Formula  Case  Functional  Remark  Mean initial-state ΔEB(O 1s) relative to the same atoms with no defect [eV]
low-density amorphous InGaZnO4 (5.53 g/cm³)  11 non-hydroxyl O atoms (those within 4 Å of the defect) at interstitial H (charge -1; as a hydroxyl; nearest metals Zn at 2.4 Å, Zn at 2.6 Å, In at 2.8 Å, Zn at 3.2 Å and In at 3.3 Å)  r²SCAN  not checked against measurements; a learned potential made the glass; metals trap two of the electrons, and in HSE06 such forms are almost never as stable as charge +1; without the cell's charged background, about 0.2 eV higher per unit of positive charge  -0.01